1. substitutional F on the O site in amorphous In-Zn-O (In:Zn = 1:1), O site, original bond lengths Zn–O 1.95 Å, In–O 2.07 Å, Zn–O 2.08 Å, In–O 2.14 Å: DD-PBE0 (remark: a learned potential made the glass; not checked against measurements; one site in one model) reaction energy for filling the oxygen vacancy with ½F2 (charge state 0 → +1, Fermi level at the CBM, negative if favorable) -4.12 eV, reaction energy for filling the oxygen vacancy with ½F2 (charge state +2 → +1, Fermi level at the CBM, negative if favorable) -4.84 eV
2. wurtzite Al0.67Sc0.33N with Zn on 8.33% of the cation sites and Hf on 8.33% of the cation sites, stress-free, one quasi-random Al24Sc16Hf4Zn4N48 cell, single domain: DFT (r2SCAN) (remark: not checked against measurements; functionals disagree widely) piezoelectric coefficient e33 3.01 C/m2
3. otherwise H-covered Si(001)-2×1 with rebonded SB steps, reaction C2H2(g) → C2H2* (addition to dangling bonds; one C atom bonds to each site) at two neighbouring rebonded atoms at a step's foot (bare Si and bare Si), 4.73 nm² cell: RPBE//r2SCAN+rVV10 (remark: not checked against measurements; one of the step's bonds has already formed) adsorption energy prior to reaction, negative for binding -0.56 eV
4. monoclinic ZrO2 in No. 14, Co dopant on a Zr site (CoZr), spin magnetic moments of 4 and 3 μB in charge states -1 and -2, respectively: DD-r2SCAN + one-dimensional multiphonon theory with HSE06 coupling (remark: the host also self-traps holes; from an extrapolated curve; other routes probably dominate; depends on where the coupling is taken; such values missed their lab check badly, and real capture can be far faster) hole trapping cross-section at 300 K, direct multiphonon mechanism, trap charge -2 before capture 1.2e-18 cm²
5. gaseous Ga(OEt)3: PBE0-D3(BJ) dipole moment 0.41 D, energy of the highest occupied molecular orbital -7.79 eV, theoretical HOMO–LUMO gap 7.15 eV, E_ZPVE 554.2 kJ mol⁻¹, standard-state entropy at 298 K 499 J/(mol K), wavenumber of the strongest IR-active mode in the harmonic approximation 1134 1/cm
6. gaseous HfCp(OH), name: (cyclopentadienyl)(hydroxo)hafnium: binary-encounter-Bethe (BEB) theory on Hartree-Fock orbitals with an ωB97M-V threshold (remark: not checked against measurements; Hartree-Fock's electronic state may differ from DFT's; spin-contaminated) total electron impact ionisation cross-section at 50 eV 17.4 Å², total electron impact ionisation cross-section at 70 eV 18.0 Å², total electron impact ionisation cross-section at 100 eV 17.3 Å², total electron impact ionisation cross-section at 200 eV 13.6 Å², total electron impact ionisation cross-section at 500 eV 7.97 Å², total electron impact ionisation cross-section at 1000 eV 4.83 Å²
7. FE Hf0.5Zr0.5O2(001) (Pca2_1) between (001)-oriented molybdenum plates with no voltage across them, monodomain ferroelectric 8 cation layers thick, bcc Mo strained to be commensurate with it, ordered cation sublattice, sharp interfaces, zero of polarization at cubic fluorite: PBEsol with a finer k-mesh on r2SCAN+rVV10 geometries (remark: the same calculation in r2SCAN+rVV10 missed its lab check; the electrode is strained by up to 5.6%; includes any change in the interface's bonding) change in electron barrier height on polarisation reversal (pointing away from the electrode minus towards it) -0.26 eV
8. wurtzite AlN in P63mc, interstitial W, neutral: hybrid DFT (HSE06) (remark: from a small supercell, whose images affect the defect strongly) W-N bond length (3 nearest N atoms) 2.19 Å, stretching force constant between tungsten and each of its 3 nearest nitrogen atoms 14.5 eV/Å², W-Al bond length (3 nearest Al atoms) 2.28 Å, stretching force constant between tungsten and each of its 3 nearest aluminum atoms 16.2 eV/Å², d(W–N) for the 4th–6th nearest N atoms 2.32 Å, radial spring constant between tungsten and the 4th to 6th closest nitrogen atoms 6.2 eV/Å²
9. InGaZnO4 in the amorphous phase, Zn atom (with a share of the trapped electrons; neighbours O at 1.97, 2.01 and 2.14 Å; nearest metal Ga at 2.49 Å; 1.62 Å from the defect) at an O vacancy holding one H (charge -1; as H on metal; the missing O was bonded to 2 Ga and 1 Zn; nearest metals Ga at 1.6 Å, Zn at 1.6 Å, Ga at 1.9 Å, Zn at 3.6 Å and Ga at 3.8 Å): LAK on r2SCAN geometries (remark: such values missed their lab check; a learned potential made the glass; metals trap two of the electrons, and in HSE06 such forms are almost never as stable as charge +1; includes a lasting rearrangement of the glass) ⁶⁷Zn quadrupole coupling C_Q (eQV_zz/h) 25.8 MHz, EFG tensor asymmetry 0.64
10. polar orthorhombic (Pca21) ZrO2 with Al on 3.12% of the cation sites, Ga on 3.12% of the cation sites and compensating vacancies on 1.56% of the O sites, stress-free, one quasi-random Zr30AlGaO63 cell, uniform polarization reversal with oxygen crossing the cation planes, through Pbcm: DFT (LDA) (remark: not checked against measurements) transition-state energy for polarization switching, relative to the initial polar state 119.4 meV per formula unit, energy offset of the reversed-polarization state from the starting state, without dopant migration 9.6 meV per formula unit, spontaneous polarisation along c, taken as half the switched charge 71.3 μC/cm²
11. hydrogenated amorphous silicon carbon nitride (SiCN:H) with 39 at.% H (model composition Si36N22C28H54), reaction Si-N + HBr → Si-Br + H-N of one molecule with one Si-N bond, cleavage of one typical 1.77 Å bond between the attacked Si (bonded to 3 N, 1 C) and N (bonded to 3 Si, at 118° and 122° to the cleaved bond): r2SCAN on r2SCAN+rVV10 geometries (remark: not checked against measurements; the glass is a bond-switching model; the molecule is no longer intact at the start) insertion energy of the intact molecule from the gas phase to a site beside the bond in the empty glass -0.42 eV
12. β-Si3N4(0001) with 6.0 NH2 and 6.0 NH per nm², etch step (*N)2Si(OH)2 + HCOOH(g) → (*N)Si(OCHO)(OH)2 + *NH (HCOOH breaking the Si-N back bond; once the site has reacted with 1 H2O; the site also has a dative bond to *NH2), 1.50 nm² cell: r2SCAN+rVV10 (remark: this method missed its lab check on barriers) E_a from the adsorbed state 2.90 eV, E_TS relative to the separated reactants 2.15 eV, reverse activation energy 3.17 eV
13. AlN in the flat-layer P6_3/mmc-type hexagonal structure (planarity imposed), with Ca on 8.33% and V on 4.17% of cation sites, unstressed, disorder represented by a single Al42Ca4V2N48 quasirandom cell: DFT (LDA) (remark: not checked against measurements) ΔE relative to wurtzite 142.7 meV per formula unit
14. gaseous Zr(MeCp)2Me(OMe): PBE0-D3(BJ) dipole moment 1.72 D, energy of the highest occupied molecular orbital -6.19 eV, theoretical HOMO–LUMO gap 5.75 eV, E_ZPVE 790.4 kJ mol⁻¹, standard-state entropy at 298 K 577 J/(mol K), wavenumber of the strongest IR-active mode in the harmonic approximation 1215 1/cm
15. aqueous half-reaction [Cu(CH3S)(H2O)4]⁺ + e⁻ ⇌ [Cu(CH3S)(H2O)2] + 2 H2O, ligand, in any protonation state: methanethiolate: ωB97M-V/SMD//B3LYP-D4 with 12 explicit outer waters (remark: the method's mean absolute error on like measurements is 0.19 V; a structure keeps a stray imaginary mode) standard electrode potential vs SHE 0.28 V
16. (100) surface of Si0.5Ge0.5 in the 2×1 reconstruction with one H at each end of every dimer, etch step (*Ge)(*GeH)(*Si)Si(OH) + H2O(g) + H2O(g) → (*Ge)(*GeH)Si(OH)2 + *SiH + H2O(g) (H2O breaking the Si-Si back bond, with a second H2O as the proton's relay), initial coordination shell of Si: O at 1.66 Å, Si at 2.36 Å, two Ge at 2.41 and 2.47 Å, rupture of the 2.36 Å bond, supercell area 1.22 nm²: r2SCAN+rVV10 (remark: not checked against measurements; one random arrangement of the alloy) total adsorption energy of the two co-adsorbed reactants (negative for exothermic adsorption) -1.00 eV, relative energy of the separated products (separated reactants = 0) -0.52 eV, reaction energy E_rxn (separated reactants to separated products, best of the sites sampled) -0.58 eV, energy change on forming the adsorbed products from the separated reactants -0.95 eV, desorption energy of the gas-phase product 0.42 eV
17. reaction C2* → 2 C* on Si-terminated HfSi(210) (axes b < c < a): r2SCAN+rVV10//rev-vdW-DF2 (remark: not checked against measurements; the surface itself rearranges) energy of reaction with all species adsorbed separately 1.53 eV
18. MFM capacitor at V = 0 (film: Pca21 Hf0.5Zr0.5O2 (001), both electrodes: TiN (111) with Ti termination), 8 cation planes thick, ordered alloy, rock-salt TiN strained to fit the film, abrupt single-domain model, polarization counted from cubic fluorite, with 1 O removed for each outermost cation at its top interface, polarized toward the top interface: r2SCAN+rVV10 (remark: not checked against measurements) out-of-plane strain ε_zz in the middle of the film (vs. bulk at the same in-plane lattice constants) 0.2 %, average out-of-plane polar off-centering of cations relative to anions in the bulk 0.29 Å
19. methylated amorphous SiO2 (a model of SiOCH), with 2.8 Si-CH3 and 1.4 OH per nm², reaction OH* + tBuCOOH → O2CtBu* + H2O (tBuCOOH = pivalic acid), 1.45 nm² cell: rev-vdW-DF2//r2SCAN+rVV10 (remark: r2SCAN+rVV10 missed its lab check on barriers; one patch of a glass that a learned potential made; the slab may have a lower form) activation barrier relative to the adsorbed state 1.02 eV, apparent activation energy relative to the separated reactants 0.20 eV
20. electron-impact fragmentation of TiCl4(NH3) gas into the anion TiCl4⁻ and the cation NH3⁺: r2SCAN-D4//ωB97X-D3(BJ) (remark: not checked against measurements) thermodynamic energy threshold E_thr at 0 K 8.14 eV
21. Sr-site-substituted SrTiO3 in the perovskite structure (1 Mg per 8 f.u.), stress-free, space group Amm2, pseudocubic axes a ≤ b ≤ c: DFT (LDA) (remark: the same calculation in r2SCAN+rVV10 missed its lab check; the cell is polar, so this may be a frozen ferroelectric's response; omits the quantum motion that keeps real SrTiO3 non-polar) a-axis soft-mode frequency 91 1/cm, frequency of the b-polarised soft phonon 211 1/cm, ω_soft (E ∥ c) 211 1/cm, soft-mode fraction of the ionic dielectric constant along a 0.20, soft-mode fraction of the ionic dielectric tensor component ε_ion,bb 0.16, relative weight of the soft mode in the phonon part of the permittivity (E ∥ c) 0.16
22. gas-phase formation of SiI(CH3)3 and H2 from SiH(CH3)3 and HI by protonolysis: CCSD(T)//ωB97X-D3(BJ) reaction enthalpy ΔH_r (298 K) -87.5 kJ mol⁻¹
23. Al(acac) adsorbed on Ru(10-15), acac: acetylacetonate: rev-vdW-DF2 net QTAIM charge on the adsorbate 0.50 e, work function change upon adsorption at one adsorbate per 1.35 nm² -0.54 eV, wavenumber of the stiffest harmonic adsorbate mode 3068 1/cm
24. NiSi in No. 62, freestanding 1.84-nm-thick (010)-oriented thin film, 11-atomic-layer slab, ordered F adsorption on the top side at a coverage of 3.5 × 10¹⁴ atoms/cm², conduction along [100] at 300 K: RPBE on rescaled r2SCAN geometries (remark: not checked against measurements) ballistic electrical conductance per unit transverse length 12.3 G₀/nm, Sharvin conductance per unit area 0.511 ×10¹⁵ S/m², bulk-normalized ballistic conductance per area 0.802, conductivity relative to bulk at the same constant relaxation time 0.569, ballistic conductance normalized to the clean-film value in the same crystallographic direction 0.865